DFT results

| Compound | System | Method | Remark | Result |
|---|---|---|---|---|
| gaseous AsMe2(OtBu) | name: (tert-butoxy)dimethylarsine | PBE0-D3(BJ)//ωB97X-D3(BJ) | not checked against measurements; the ion is at best metastable | adiabatic electron affinity (EA_a) -0.56 eV; VDE (anion) 1.15 eV |
| gaseous Co(CO)2(NO)(NCMe) | name: (acetonitrile)dicarbonyl(nitrosyl)cobalt | r²SCAN-D4//ωB97X-D3(BJ) | not checked against measurements; the ion may have a lower form | adiabatic electron affinity EA_ad (anion fragments into a weakly bound complex) 1.36 eV |